- bare RuAl(110), surface Ru atom (bonded to 6 Al and 4 Ru, and to C and Si of the adsorbate; 0.2 Å above the adsorbate-free surface's top heavy atom) beside reacted SiMe3Cl (split into C2H6Si (on Ru), CH3 (on Ru) and Cl (on Al and Ru)), coverage 1.00 per nm²: RPBE ΔSCF on r2SCAN+rVV10 geometries (remark: its lab check passed, but had no case like this; other products may be lower) Ru 3d5/2 CLS relative to the substrate component 0.43 eV